First-principles data

According to r2SCAN, a neutral Co monovacancy (V(Co)) (10-fold site) in rhombohedral Y2Co17 (38-atom cell, Co-rich growth conditions) has a formation energy of 1.51 eV.

According to MEAM (force field), cubic intermetallic Pt3Al(311) in Pm-3m, #221 (4.7 Å thick film) has a γ_surf of 2.28 J m⁻².

According to r2SCAN, tetragonal calcium copper gallium silicide (Ca2Cu4GaSi3) in P-4m2, #115 has a cell parameter a of 4.016 Å and a lattice constant c of 10.08 Å.

According to PBEsol, tetragonal intermetallic MnPd3Al4(110) in P4/mmm, #123 (10.5 Å thick film) has a magnetic moment of 0.32 μB per atom.

At the r2SCAN level, tetragonal In2BSb3 in I-4m2, #119 shows a mean density of states in a window of roughly ±0.4 eV centred on EF of 0.122 states/eV per atom.

According to r²SCAN-L, Hf substituting for Ta in 1T-TaS2 in P-3m1 (1 in 9) (remark: doubtful: it includes the strain energy of another functional's geometry) has an energy of substitution of -1.59 eV.

At the r²SCAN+D3(BJ)+SOC level, Mg at the Nb position (Mg(Nb)) in CrB-type NbB (sublattice concentration 1/14) shows an energy of substitution of 2.54 eV.

According to PET-OMat-S+D3(BJ) (machine-learned potential), monoclinic In2Al5P4Sb3 in Cm, #8 has a formation enthalpy of -0.24 eV per atom.

According to LDA, neutral Te on the Bi site (Te(Bi)) (next to 2 Se and 4 Te) in a sheet of Bi2Sb4SeTe8 (30 atoms per supercell) (remark: doubtful) has a vacuum work function of 4.89 eV.

According to PBEsol, Ge at the Cd position (Ge(Cd)) in rhombohedral CdCN2 in R-3m, #166 (sublattice concentration 1/16) has an energy of substitution of 0.86 eV.

At the PBEsol level, Hf at the Ca position (Hf(Ca)) in monoclinic calcium gadolinium oxide (Ca2GdO3) in C2/m, #12 (sublattice concentration 1/8) shows a cell parameter a of 5.809 Å, a lattice constant b of 3.350 Å, a lattice constant c of 8.267 Å, an average nearest-neighbor distance at the 6-coordinate dopant site of 2.213 Å and a relative change in mean atomic volume of -2.164 %.

At the PBEsol level, rhombohedral intermetallic Hf3NbCo8 in R3m, #160 shows a mean density of states in a window of roughly ±0.4 eV centred on EF of 1.312 states/eV per atom, a spin polarization near EF of -10.47 % and a largest on-site spin moment of 0.304 μ_B.

At the r²SCAN+SOC level, Zr at the Hf position (Zr(Hf)) in tetragonal intermetallic HfPtNiZn in I-4m2, #119 (sublattice concentration 1/8) (remark: doubtful: it includes the strain energy of another functional's geometry) shows an energy of substitution of 0.13 eV.

According to LDA, a neutral Sn monovacancy (V(Sn)) in trigonal zirconium tin oxide (ZrSn2O6) in P-31m, #162 (27 atoms per supercell) has a total spin magnetic moment of the cell of 4 μ_B and a largest on-site spin moment of 0.515 μ_B.

According to BEEF-vdW, rhombohedral intermetallic CoCu5Sn6(11-20) in R-3, #148 (7.0 Å thick film) (remark: doubtful: it includes the strain energy of another functional's geometry) has a γ_surf of 0.92 J m⁻².

According to r2SCAN, Hf7ZrSi2C4 in Cm has a mean density of states in a window of roughly ±0.4 eV centred on EF of 0.378 states/eV per atom, an arithmetic mean of the Voigt and Reuss shear moduli of 114.1 GPa, a polycrystalline Young's modulus (Hill) of 283.1 GPa, an energy of mixing ΔE_mix (reference states: Zr4SiC2 and Hf4SiC2, both in space group Cmcm) of 6.175 meV atom⁻¹, a νH of 0.241 and a speed of sound (longitudinal, polycrystalline) of 5.501 km s⁻¹.